Computed values

Q: What does r2SCAN+rVV10 give for Cr4SnTe8 (space group R-3m)?
A: The ħω_p is 2.32 eV, the root-mean-square Fermi velocity is 4.11 ×10⁵ m/s, the λ × ρ_0 is 41.9 ×10⁻¹⁶ Ω m², the minimum plasma frequency is 1.51 eV, the ω_p,max is 2.64 eV and the resistivity scaling figure of merit ρλ for the best axis is 33.1 ×10⁻¹⁶ Ω m².

Task: estimate the r²SCAN result for Sc₄Ir₇Ga₆ (space group Im3̄m).
Answer: ħω_p 2.70 eV, root-mean-square Fermi velocity 3.63 ×10⁵ m/s and λ × ρ_0 26.2 ×10⁻¹⁶ Ω m²

Q: What does r2SCAN+rVV10 give for CrGeOS (space group Amm2)?
A: The ħω_p is 2.74 eV, the root-mean-square Fermi velocity is 2.84 ×10⁵ m/s, the λ × ρ_0 is 22.0 ×10⁻¹⁶ Ω m², the minimum plasma frequency is 1.25 eV, the ω_p,max is 4.25 eV and the resistivity scaling figure of merit ρλ for the best axis is 11.2 ×10⁻¹⁶ Ω m².

Q: What does r²SCAN give for SrMg₂Ag₃ (space group Cmcm)?
A: The ħω_p is 4.42 eV, the root-mean-square Fermi velocity is 6.45 ×10⁵ m/s, the λ × ρ_0 is 17.5 ×10⁻¹⁶ Ω m², the minimum plasma frequency is 3.83 eV, the ω_p,max is 4.83 eV and the resistivity scaling figure of merit ρλ for the best axis is 15.6 ×10⁻¹⁶ Ω m².

Q: What does r²SCAN give for Sr₃Ni₄Ge₄ (space group I4̄3m)?
A: The ħω_p is 2.52 eV, the root-mean-square Fermi velocity is 3.72 ×10⁵ m/s, the λ × ρ_0 is 33.4 ×10⁻¹⁶ Ω m² and the current spin polarization is 95 %.

Task: estimate the r²SCAN result for ZrTa₃C₄ (space group Pm3̄m).
Answer: ħω_p 7.18 eV, root-mean-square Fermi velocity 8.99 ×10⁵ m/s and λ × ρ_0 8.65 ×10⁻¹⁶ Ω m²

Task: estimate the r²SCAN result for LaPdIn₂ (space group Cmcm).
Answer: ħω_p 3.25 eV, root-mean-square Fermi velocity 3.43 ×10⁵ m/s, λ × ρ_0 18.0 ×10⁻¹⁶ Ω m², minimum plasma frequency 3.14 eV, ω_p,max 3.37 eV and resistivity scaling figure of merit ρλ for the best axis 17.7 ×10⁻¹⁶ Ω m²

Q: What does r2SCAN+rVV10 give for SnSbAs₂ (space group Cm)?
A: The ħω_p is 7.52 eV, the root-mean-square Fermi velocity is 12.2 ×10⁵ m/s, the λ × ρ_0 is 11.1 ×10⁻¹⁶ Ω m², the minimum plasma frequency is 2.78 eV, the ω_p,max is 9.17 eV and the resistivity scaling figure of merit ρλ for the best axis is 7.51 ×10⁻¹⁶ Ω m².

Q: What does r²SCAN give for TiCoCuZn (space group F4̄3m)?
A: The ħω_p is 3.66 eV, the root-mean-square Fermi velocity is 3.70 ×10⁵ m/s and the λ × ρ_0 is 14.1 ×10⁻¹⁶ Ω m².

Task: estimate the r²SCAN result for BaSrAu₃ (space group Cmcm).
Answer: ħω_p 3.39 eV, root-mean-square Fermi velocity 5.50 ×10⁵ m/s, λ × ρ_0 25.9 ×10⁻¹⁶ Ω m², minimum plasma frequency 3.00 eV, ω_p,max 3.85 eV and resistivity scaling figure of merit ρλ for the best axis 19.8 ×10⁻¹⁶ Ω m²

Task: estimate the r²SCAN result for La5IrIn2 (space group Pbam).
Answer: ħω_p 2.00 eV, root-mean-square Fermi velocity 2.31 ×10⁵ m/s, λ × ρ_0 30.1 ×10⁻¹⁶ Ω m², minimum plasma frequency 1.97 eV, ω_p,max 2.06 eV and resistivity scaling figure of merit ρλ for the best axis 27.5 ×10⁻¹⁶ Ω m²

Task: estimate the r²SCAN result for Ti₆P₂N (space group C2/m).
Answer: ħω_p 2.84 eV, root-mean-square Fermi velocity 2.47 ×10⁵ m/s, λ × ρ_0 16.0 ×10⁻¹⁶ Ω m², minimum plasma frequency 1.82 eV, ω_p,max 3.50 eV and resistivity scaling figure of merit ρλ for the best axis 10.6 ×10⁻¹⁶ Ω m²

Q: What does r²SCAN give for Y₄Cu₂S (space group C2/m)?
A: The ħω_p is 2.10 eV, the root-mean-square Fermi velocity is 2.51 ×10⁵ m/s, the λ × ρ_0 is 30.5 ×10⁻¹⁶ Ω m², the minimum plasma frequency is 1.42 eV, the ω_p,max is 2.96 eV and the resistivity scaling figure of merit ρλ for the best axis is 17.0 ×10⁻¹⁶ Ω m².

Q: What does r²SCAN give for Ti₂V₃Mo₄ (space group P3̄m1)?
A: The ħω_p is 4.51 eV, the root-mean-square Fermi velocity is 3.32 ×10⁵ m/s, the λ × ρ_0 is 9.04 ×10⁻¹⁶ Ω m², the minimum plasma frequency is 4.46 eV, the ω_p,max is 4.59 eV and the resistivity scaling figure of merit ρλ for the best axis is 8.87 ×10⁻¹⁶ Ω m².

Q: What does r²SCAN give for Ni₃Au₂Al₂ (space group R3̄m)?
A: The ħω_p is 5.57 eV, the root-mean-square Fermi velocity is 5.78 ×10⁵ m/s, the λ × ρ_0 is 9.39 ×10⁻¹⁶ Ω m², the minimum plasma frequency is 5.47 eV, the ω_p,max is 5.62 eV and the resistivity scaling figure of merit ρλ for the best axis is 9.17 ×10⁻¹⁶ Ω m².

Q: What does r2SCAN+rVV10 give for Na₂Cu₂PuTe₄ (space group C2/m)?
A: The ħω_p is 1.50 eV, the root-mean-square Fermi velocity is 2.54 ×10⁵ m/s, the λ × ρ_0 is 74.6 ×10⁻¹⁶ Ω m², the minimum plasma frequency is 0.23 eV, the ω_p,max is 2.57 eV and the resistivity scaling figure of merit ρλ for the best axis is 25.6 ×10⁻¹⁶ Ω m².

Q: What does r²SCAN give for MgIrAl₂ (space group Cmcm)?
A: The ħω_p is 5.49 eV, the root-mean-square Fermi velocity is 7.32 ×10⁵ m/s, the λ × ρ_0 is 12.8 ×10⁻¹⁶ Ω m², the minimum plasma frequency is 2.71 eV, the ω_p,max is 7.12 eV and the resistivity scaling figure of merit ρλ for the best axis is 7.78 ×10⁻¹⁶ Ω m².

Task: estimate the r2SCAN+rVV10 result for La₂SnAs (space group Cmcm).
Answer: ħω_p 2.19 eV, root-mean-square Fermi velocity 3.33 ×10⁵ m/s, λ × ρ_0 38.8 ×10⁻¹⁶ Ω m², minimum plasma frequency 1.69 eV, ω_p,max 2.79 eV and resistivity scaling figure of merit ρλ for the best axis 23.1 ×10⁻¹⁶ Ω m²

Task: estimate the r²SCAN result for CoRuGaGe (space group F4̄3m).
Answer: ħω_p 4.78 eV, root-mean-square Fermi velocity 6.03 ×10⁵ m/s and λ × ρ_0 15.1 ×10⁻¹⁶ Ω m²

Q: What does r²SCAN give for Ca₂Ag₃Zn (space group Fmmm)?
A: The ħω_p is 5.52 eV, the root-mean-square Fermi velocity is 7.42 ×10⁵ m/s, the λ × ρ_0 is 12.8 ×10⁻¹⁶ Ω m², the minimum plasma frequency is 5.00 eV, the ω_p,max is 5.91 eV and the resistivity scaling figure of merit ρλ for the best axis is 11.1 ×10⁻¹⁶ Ω m².

Task: estimate the r²SCAN result for BaMgSn3 (space group I-4m2).
Answer: ħω_p 3.07 eV, root-mean-square Fermi velocity 6.69 ×10⁵ m/s, λ × ρ_0 36.3 ×10⁻¹⁶ Ω m², minimum plasma frequency 3.04 eV, ω_p,max 3.09 eV and resistivity scaling figure of merit ρλ for the best axis 35.3 ×10⁻¹⁶ Ω m²

Task: estimate the r²SCAN result for Rh₂Pt₃Cu₃ (space group Immm).
Answer: ħω_p 3.80 eV, root-mean-square Fermi velocity 3.60 ×10⁵ m/s, λ × ρ_0 13.7 ×10⁻¹⁶ Ω m², minimum plasma frequency 2.50 eV, ω_p,max 4.33 eV and resistivity scaling figure of merit ρλ for the best axis 11.0 ×10⁻¹⁶ Ω m²

Q: What does r²SCAN give for Sr₂Pd₂In₃ (space group C2/m)?
A: The ħω_p is 3.79 eV, the root-mean-square Fermi velocity is 5.48 ×10⁵ m/s, the λ × ρ_0 is 21.3 ×10⁻¹⁶ Ω m², the minimum plasma frequency is 2.90 eV, the ω_p,max is 4.47 eV and the resistivity scaling figure of merit ρλ for the best axis is 16.7 ×10⁻¹⁶ Ω m².

Q: What does r²SCAN give for CoPt4Cu5 (space group P-1)?
A: The ħω_p is 5.02 eV, the root-mean-square Fermi velocity is 4.92 ×10⁵ m/s, the λ × ρ_0 is 11.7 ×10⁻¹⁶ Ω m², the minimum plasma frequency is 4.74 eV, the ω_p,max is 5.39 eV and the resistivity scaling figure of merit ρλ for the best axis is 10.2 ×10⁻¹⁶ Ω m².

Task: estimate the r²SCAN result for Sr₂InGa₄Al₃ (space group P4̄m2).
Answer: ħω_p 4.28 eV, root-mean-square Fermi velocity 8.47 ×10⁵ m/s, λ × ρ_0 24.4 ×10⁻¹⁶ Ω m², minimum plasma frequency 2.36 eV, ω_p,max 4.97 eV and resistivity scaling figure of merit ρλ for the best axis 18.5 ×10⁻¹⁶ Ω m²

Q: What does r²SCAN give for Gd₄Cu₂O (space group I4/mmm)?
A: The ħω_p is 2.42 eV, the root-mean-square Fermi velocity is 2.29 ×10⁵ m/s, the λ × ρ_0 is 22.9 ×10⁻¹⁶ Ω m², the minimum plasma frequency is 1.89 eV, the ω_p,max is 2.64 eV and the resistivity scaling figure of merit ρλ for the best axis is 20.5 ×10⁻¹⁶ Ω m².

Q: What does r²SCAN give for BaPtSn₂Ge (space group I4mm)?
A: The ħω_p is 3.83 eV, the root-mean-square Fermi velocity is 6.91 ×10⁵ m/s, the λ × ρ_0 is 24.4 ×10⁻¹⁶ Ω m², the minimum plasma frequency is 3.54 eV, the ω_p,max is 3.96 eV and the resistivity scaling figure of merit ρλ for the best axis is 23.5 ×10⁻¹⁶ Ω m².

Q: What does r²SCAN give for Ca₂ScIrO₆ (space group C2/m)?
A: The ħω_p is 1.83 eV, the root-mean-square Fermi velocity is 2.34 ×10⁵ m/s, the λ × ρ_0 is 36.8 ×10⁻¹⁶ Ω m², the minimum plasma frequency is 1.69 eV, the ω_p,max is 1.94 eV and the resistivity scaling figure of merit ρλ for the best axis is 31.4 ×10⁻¹⁶ Ω m².

Task: estimate the r²SCAN result for Ti₂PtN (space group Cmcm).
Answer: ħω_p 3.65 eV, root-mean-square Fermi velocity 3.83 ×10⁵ m/s, λ × ρ_0 14.9 ×10⁻¹⁶ Ω m², minimum plasma frequency 2.50 eV, ω_p,max 4.17 eV and resistivity scaling figure of merit ρλ for the best axis 12.0 ×10⁻¹⁶ Ω m²

Q: What does r²SCAN give for ScCoNiB₂ (space group I4̄m2)?
A: The ħω_p is 5.32 eV, the root-mean-square Fermi velocity is 5.52 ×10⁵ m/s, the λ × ρ_0 is 10.0 ×10⁻¹⁶ Ω m², the minimum plasma frequency is 4.60 eV, the ω_p,max is 6.53 eV and the resistivity scaling figure of merit ρλ for the best axis is 6.88 ×10⁻¹⁶ Ω m².

Q: What does r²SCAN give for Ca₂Ag₅Al₅ (space group Amm2)?
A: The ħω_p is 3.36 eV, the root-mean-square Fermi velocity is 5.75 ×10⁵ m/s, the λ × ρ_0 is 26.6 ×10⁻¹⁶ Ω m², the minimum plasma frequency is 3.20 eV, the ω_p,max is 3.50 eV and the resistivity scaling figure of merit ρλ for the best axis is 25.5 ×10⁻¹⁶ Ω m².

Task: estimate the r²SCAN result for Sc₅RhGa₄ (space group P4/mmm).
Answer: ħω_p 3.32 eV, root-mean-square Fermi velocity 4.03 ×10⁵ m/s, λ × ρ_0 20.1 ×10⁻¹⁶ Ω m², minimum plasma frequency 2.54 eV, ω_p,max 3.64 eV and resistivity scaling figure of merit ρλ for the best axis 17.1 ×10⁻¹⁶ Ω m²